First-principles data

r²SCAN+rVV10 predicts that acetone adsorbed on bare Cu2O(111) (not dissociated, surface concentration 0.81E14 cm-2) has a shortest bond from adsorbate O to surface Cu of 1.86 Å, a largest change in C-O bond length on adsorption of 0.028 Å, a largest change in C-C bond length on adsorption of -0.027 Å and a largest change in C-H bond length on adsorption of 0.014 Å. rev-vdW-DF2 predicts that CF3C(O)CC(O)CF2O adsorbed on Cu(111) has a shortest bond from adsorbate O to surface Cu of 1.98 Å, a shortest bond from adsorbate C to surface Cu of 2.06 Å, a longest O-C bond length within the adsorbate of 1.35 Å, a longest C-C bond length within the adsorbate of 1.56 Å and a longest C-F bond length within the adsorbate of 1.38 Å.